With r2SCAN+rVV10, we obtain for an orthorhombic PtSi(100)/monoclinic SrBi2O4(100) stack (remark: this method failed a lab check: work of separation) a work per unit area to separate the interface into two free surfaces of 1.09 J/m².
With r2SCAN+rVV10, we obtain for an orthorhombic SrRuO3(010)/cubic ScPd3(100) stack a work per unit area to separate the interface into two free surfaces of 4.07 J/m², a smallest cross-interface atomic separation of 2.05 Å and a ΔΦ (SrRuO3 relative to ScPd3) of 0.710 eV.
With r2SCAN+rVV10, we obtain for a trigonal CaZn2As2(10-11)/cubic BaSnO3(110) stack a work per unit area to separate the interface into two free surfaces of 0.903 J/m², a smallest cross-interface atomic separation of 1.96 Å and an interface dipole barrier of -0.414 eV.
With r2SCAN+rVV10, we obtain for a monoclinic Ba2Bi2O5(10-1)/cubic PbSe(111) stack a work per unit area to separate the interface into two free surfaces of 0.676 J/m², a smallest cross-interface atomic separation of 2.33 Å and an interface dipole barrier of -1.63 eV.